Simulation summary

At the PET-MAD-S 1.6 (machine-learned potential) level, Hg6ZnS2Se5 (space group R3m) (+1.12% shear strain between [0001] and [1-100]) shows a total energy per atom referenced to zero strain of 0.140 meV atom⁻¹ and a shear component of the stress tensor of 0.149 GPa. According to PET-OMat-S+D3(BJ) (machine-learned potential), C (space group Fd-3m) (-1.5% biaxial strain in the (110) plane) has a total energy per atom referenced to zero strain of 9.835 meV atom⁻¹ and a mean in-plane normal stress in the tension-positive convention of -19.22 GPa. At the r²SCAN+D3(BJ)-ATM level, ZnCd2C3N6 (space group C2/m) (-1% biaxial strain in the (010) plane) shows a total energy per atom referenced to zero strain of 1.782 meV atom⁻¹ and a mean in-plane normal stress in the tension-positive convention of -2.358 GPa. According to DFT (PBEsol), K2NiF4-type Ba2ZrO4 (+2% uniaxial strain along [100]) has a total energy per atom referenced to zero strain of 3.737 meV atom⁻¹ and a uniaxial stress (tension positive) of 3.700 GPa. At the DFT (PBEsol) level, zinc-blende MgSe (+2.4% shear strain between [001] and [110]) shows a total energy per atom referenced to zero strain of 1.044 meV atom⁻¹ and a shear component of the stress tensor of 0.535 GPa. According to PET-OMat-S (machine-learned potential), La3AuS6 (space group P-1) (-3.6% biaxial strain in the (001) plane) has a total energy per atom referenced to zero strain of 20.47 meV atom⁻¹ and a mean in-plane normal stress in the tension-positive convention of -3.521 GPa. At the r²SCAN+rVV10 level, 1T-TiS2 (+2% uniaxial strain along [11-20]) shows a total energy per atom referenced to zero strain of 3.160 meV atom⁻¹ and a uniaxial stress (tension positive) of 2.816 GPa. At the PET-OMat-S (machine-learned potential) level, CrSnO2 (space group P63/mmc) (+1.5% biaxial strain in the (11-20) plane, other dimensions held) shows a total energy per atom referenced to zero strain of 6.284 meV atom⁻¹ and a mean in-plane normal stress in the tension-positive convention of 4.492 GPa. At the DFT-LDA level, CsClF6 (space group R-3m) (+1% uniaxial strain along [11-20]) shows a total energy per atom referenced to zero strain of 0.072 meV atom⁻¹ and a uniaxial stress (tension positive) of 0.192 GPa. At the DFT (PBEsol) level, NaYO2 (space group P63/mmc) (-1% uniaxial strain along [11-20]) shows a total energy per atom referenced to zero strain of 0.899 meV atom⁻¹ and a uniaxial stress (tension positive) of -2.085 GPa. According to MACE-MPA-0 (machine-learned potential), WSe3 (space group Im-3) (-2% biaxial strain in the (001) plane) has a total energy per atom referenced to zero strain of 6.777 meV atom⁻¹ and a mean in-plane normal stress in the tension-positive convention of -2.813 GPa. At the r2SCAN meta-GGA level, ordered CdS0.2Te0.8 (space group R3m) (-0.8% uniaxial strain along [1-100]) shows a total energy per atom referenced to zero strain of 0.267 meV atom⁻¹ and a uniaxial stress (tension positive) of -0.321 GPa. At the DFT (PBEsol) level, Mg4GeSe5 (space group I4/m) (+0.5% biaxial strain in the (001) plane) shows a total energy per atom referenced to zero strain of 0.479 meV atom⁻¹ and a mean in-plane normal stress in the tension-positive convention of 0.736 GPa. At the PET-OMAD-S+D3(BJ) (machine-learned potential) level, YSc2InN4 (space group P4mm) (+0.75% biaxial strain in the (001) plane) shows a total energy per atom referenced to zero strain of 1.662 meV atom⁻¹ and a mean in-plane normal stress in the tension-positive convention of 2.883 GPa. According to MACE-MPA-0 (machine-learned potential), CrB-type MoB (+2.4% biaxial strain in the (100) plane) has a total energy per atom referenced to zero strain of 21.30 meV atom⁻¹ and a mean in-plane normal stress in the tension-positive convention of 13.50 GPa. At the vdW-DF2 level, Sc3BiSeTe5 (space group Cm) (-2% biaxial strain in the (100) plane) shows a total energy per atom referenced to zero strain of 6.567 meV atom⁻¹ and a mean in-plane normal stress in the tension-positive convention of -1.536 GPa. According to WC, TlScF6 (space group R-3) (+1.2% uniaxial strain along [0001]) has a total energy per atom referenced to zero strain of 0.284 meV atom⁻¹ and a uniaxial stress (tension positive) of 0.377 GPa. According to BEEF-vdW, zinc-blende BAs (+3.6% shear strain between [110] and [001]) has a total energy per atom referenced to zero strain of 8.159 meV atom⁻¹ and a shear component of the stress tensor of 5.163 GPa. According to optPBE-vdW, HgTe (space group P42/mnm) (+1.5% biaxial strain in the (001) plane, other dimensions held) has a total energy per atom referenced to zero strain of 3.278 meV atom⁻¹ and a mean in-plane normal stress in the tension-positive convention of 0.864 GPa. At the r2SCAN meta-GGA level, AlB2N3 (space group Imm2) (-0.5% uniaxial strain along [010]) shows a total energy per atom referenced to zero strain of 0.386 meV atom⁻¹ and a uniaxial stress (tension positive) of -3.049 GPa. According to PET-OMat-S (machine-learned potential), Ga5AlP4As2 (space group P3m1) (+2% uniaxial strain along [11-20], other dimensions held) has a total energy per atom referenced to zero strain of 3.182 meV atom⁻¹ and a uniaxial stress (tension positive) of 2.261 GPa. At the PET-OMAD-S+D3(BJ) (machine-learned potential) level, CdI2-type SiS2 (space group P-3m1) (+2.25% uniaxial strain along [11-20]) shows a total energy per atom referenced to zero strain of 4.965 meV atom⁻¹ and a uniaxial stress (tension positive) of 4.199 GPa. According to r²SCAN+D3(BJ), Al2Te5 (space group Cmc21) (+2% biaxial strain in the (001) plane) has a total energy per atom referenced to zero strain of 4.378 meV atom⁻¹ and a mean in-plane normal stress in the tension-positive convention of 1.025 GPa. At the DFT (PBEsol) level, MgHgO2 (space group R-3m) (+2% uniaxial strain along [1-100]) shows a total energy per atom referenced to zero strain of 1.807 meV atom⁻¹ and a uniaxial stress (tension positive) of 2.394 GPa.